DFT results

According to PBE0, TiGe2O6 (C2, #5) (remark: doubtful: it includes the strain energy of another functional's geometry) has an enthalpy of mixing ΔH_mix from the P3221 end members TiO2 and GeO2 of -1.355 meV atom⁻¹.